DFT results

When 2H-SnS2 is calculated with DFT-LDA (remark: doubtful: it relaxed to a cell whose proportions differ from the given one's by over 8%), the frequency of the lowest Γ-point optical mode (negative values denote imaginary frequencies) is 208.0 cm⁻¹.